## LiSbSe2 (Pmmn)
revTPSS results
ΔHf: -0.7 eV/atom

## SnGeS2Se2 (P3m1), 1 + 1 superlattice
r²SCAN+D3(BJ) results
ΔHf: -0.3 eV/atom

## Hg4CdMgSe6 (C2), 2/2 superlattice
MACE-MPA-0 (machine-learned potential) results
remark: doubtful: it relaxed to a cell whose proportions differ from the given one's by over 8%
average volume per atom: 29 Å^3/atom

## ordered Sn0.5Ge0.5Se0.5Te0.5 (Pmc2_1)
rev-vdW-DF2 results
electron band mass: 0.18 m_0

## CuAu-ordered GaAs0.5P0.5 (P-4m2), 1/1 superlattice
r2SCAN results
bulk modulus B: 82 GPa

## indium(II) selenide, nanosheet
PBE+D3(BJ) results
lattice constant a: 4.022 Å
mean NN distance: 2.660 Å
out-of-plane distance between the outermost atoms: 5.389 Å

## ordered GaSe0.5S0.5, nanosheet, parallel-stacked bilayer, S on top of Se
PBEsol+D3 results
remark: doubtful
EA: 3.5 eV

## ZnMg2As2 (P-4m2)
PET-OMat-S (machine-learned potential) results
bulk modulus B: 61 GPa

## InTe, sheet
LDA results
calculated band-gap energy: 1.7 eV

## Cu2OSe (C2)
RPBE results
density of states N(E) averaged over approximately EF ± 0.4 eV: 0.404 states/eV per atom

## copper(I) aluminate (P3m1)
PBE results
density ρ: 4.441 g cm⁻³
mean NN distance: 1.837 Å
lattice constant a: 3.077 Å
c-axis lattice parameter: 5.587 Å
average distance from Al to its 4 nearest neighbors: 1.828 Å
experiment: CuAlO2 (delafossite, R-3m): density 5.06 g/cm³

## BiAg2Ba2As (P-6m2), 1/1 superlattice
r2SCAN results
average volume per atom: 31 Å^3/atom

## lead diiodide, nanosheet, bilayer, 0° twist, I atop I
HSEsol results
EA: 3.8 eV

## rock-salt CsBr (Fm-3m)
PBEsol results
remark: doubtful
directional harmonic mean hole mass ⟨1/mh*⟩⁻¹: 1.391 m_0

## ordered WSe0.25Te1.75 (Pm)
rev-vdW-DF2 results
density ρ: 9.492 g cm⁻³
mean NN distance: 2.690 Å
lattice constant a: 6.069 Å
b-axis length: 3.506 Å
c-axis lattice parameter: 14.04 Å
lattice angle β of the conventional cell: 90.04 degrees

## PtClBr, sheet, two layers, turned 180°, Br over Br
PBE+D3(BJ) results
remark: doubtful
lattice constant a: 3.804 Å
out-of-plane distance between the outermost atoms: 7.983 Å